DFT results

Zr6O2N (space group No. 58), neutral oxygen vacancy; r²SCAN; energy of a vacancy of the most electronegative element: 5.81 eV; change of the net moment by a vacancy: 0.00 μB